DFT results

WMoSeTe3 (space group P3m1), arsenic-for-tellurium substitution (AsTe) (site 2 of 3), 1/12 substitution; DFT (LDA) (remark: doubtful: it includes the strain energy of another functional's geometry); energy of substitution: 0.67 eV
ferroselite (FeSe2); DFT (r2SCAN); calculated bandgap: 0.79 eV; vs experiment: band gap 0.9 eV
Ga3AlO6 (space group Cm), N substituting for O (site 3 of 6), 8.33% N; DFT-PBEsol; total spin moment per cell: 1 μB; largest local spin magnetic moment μ_spin: 0.441 μB
As2Se3, nanosheet; DFT-PBE; electron affinity: 4.33 eV